Computed values

Hf7Bi [I4/mmm]; r²SCAN; D(EF) 0.92 per eV per atom
Rb2Bi2S3F2 [C2/m]; r²SCAN+rVV10; absolute value of eQV_zz/h at the bismuth nucleus 288 MHz; highest nuclear quadrupole resonance frequency of bismuth 48.0 MHz; electric field gradient Vzz at F 7.24 ×10²¹ V/m²; F quadrupolar asymmetry parameter ηQ 0.04